Simulation summary

DFT (r2SCAN) run on InGaZnO₄ (space group R3m) with 6.25% Ce substitution on the Ga sublattice (7.7×10²⁰ cm⁻³), crystal with Ga and Zn in separate layers, periodic array of neutral dopants, at the undoped r2SCAN lattice, no spin-orbit coupling (remark: not checked against measurements; its carriers are neither clearly free nor bound) finished: mean energy of the third-lowest majority-spin Ce f level in the conduction band (above the valence band edge) = 4.24 eV, bottom of the third-lowest majority-spin Ce f level in the conduction band (above the valence band edge) = 4.24 eV, top of the third-lowest majority-spin Ce f level in the conduction band (above the valence band edge) = 4.25 eV, filling of the third-lowest majority-spin Ce f level in the conduction band = 0.0 %, share on Ce of the third-lowest majority-spin Ce f level in the conduction band = 97 %